We ran r2SCAN meta-GGA on Au4Ca3SrSb4 in Fmm2, no. 42 (remark: doubtful: the cell and its end members may not have kept one structure) and found that its ΔH_mix relative to SrAuSb (P-6m2) and CaAuSb (P-6m2) is 5.282 meV/atom.